r2SCAN meta-GGA run on ScRh/Ge(110) interface finished: interface energy E_int = 0.40 J/m^2